Simulation summary

Crystal & Symmetry & Case & Theory & Remark & Half the trace of the surface stress tensor (tensile positive) [N/m] \\
\hline
(1 1 1) C15 ZrW₂ surface & - & half a layer of W termination above Zr & DFT (r2SCAN) & - & 2.0 \\
(0 0 1) CaSc₄Rh₅ surface & P4/mmm & half a layer of Ca termination above Rh & DFT (r2SCAN) & - & 3.0 \\
(10-11) LuBiO₂ surface & R-3m & half a layer of Bi termination above O & DFT (r2SCAN) & - & 0.6 \\
(0 0 1) Ba₂Pd₂Ga₃ surface & C2/m & half a layer of Ga termination above Pd & DFT (r2SCAN) & - & 0.2 \\
(0 0 1) PtB surface & I4/mmm & B termination above 2 Pt & DFT (r2SCAN) & - & -1.0 \\
(0 0 1) DyOs₂Si₂ surface & I4/mmm & half a layer of Dy termination above Si & DFT (r2SCAN) & - & -0.5 \\
(0001) NdRe₂ surface & P6₃/mmc & half a layer of Re termination above Nd & DFT (r2SCAN) & - & 3.8 \\
CaNiGa4 & Cmcm & (010) surface, ending in half a plane of Ga over Ga & DFT (r2SCAN) & - & 0.0 \\
(0 0 1) SrPt₂S₄ surface & P2₁/m & half a layer of Sr₂S₂ termination above S & DFT (r2SCAN) & - & 0.0 \\
(10-11) KErTe₂ surface & R-3m & half a layer of K termination above Te & r²SCAN+rVV10 & 4f levels left out & 0.4 \\
(0 0 1) LTT La₂NiO₄ surface & - & 2 O termination above 2 La & r²SCAN+U & - & 2.4 \\
(1 1 0) Ba₂ZnBi₂ surface & Ibam & Ba termination above Bi & r²SCAN+rVV10 & - & 0.2 \\
(1 1 2) SrAu₂Ga₂ surface & P4/nmm & AuGa termination above Sr₂Au₂Ga₂ & DFT (r2SCAN) & - & 0.8 \\
C4H7InO5 & Cmcm & (110) surface, ending in H over 2 H, C, CH, HO2 and C & r²SCAN+rVV10 & - & 0.1 \\
Zr2TiAl & Fm-3m & (110) surface, ending in Zr2TiAl over Zr2TiAl & DFT (r2SCAN) & - & 1.4 \\
(1 1 0) Ti₃Se₄ surface & C2/m & Se termination above Ti and Se & DFT (r2SCAN) & - & 0.5 \\
(3 1 1) B1 CdS surface & - & half a layer of S termination above Cd & DFT (r2SCAN) & - & 0.2 \\
(0 0 1) Ti₂Cu₃ surface & P4/nmm & Cu termination above Ti, Cu, Cu and Ti & DFT (r2SCAN) & - & 3.3 \\
LaZrNi2Ge2 & P-3m1 & (10-11) surface, ending in half a plane of Zr over Ni & DFT (r2SCAN) & - & -0.1 \\
(1 0 1) Sr₇Bi₃O₂ surface & I4/mmm & half a layer of Sr termination above SrO & r²SCAN+rVV10 & - & 1.1 \\
(1 0 0) In₃Se₂S₂ surface & C2/m & S termination above In & r²SCAN+rVV10 & - & 0.7 \\
(10-10) La₃Pd₂ZnIn₃ surface & P-62m & La termination above Pd & DFT (r2SCAN) & - & 1.0 \\
(1 0 0) ZrTi₂Al₄ surface & I4/mmm & 2 Al termination above ZrTi₂ & DFT (r2SCAN) & - & 2.6 \\
Hf3Ge & P42/n & (110) surface, ending in 2 Hf over HfGe & DFT (r2SCAN) & - & 0.6 \\